HfO2 [Pca2_1], Ta on the Hf site (Ta_{Hf}), total magnetic moment 2 μB for q = -1 and 1 μB for q = -2 by hybrid DFT (HSE06) (remark: one charge is never the lowest (negative U)) -> mass-weighted displacement ΔQ between the charge states (-1/-2) 8.93 amu^½ Å, largest displacement of an atom between the charge states (-1/-2) 0.57 Å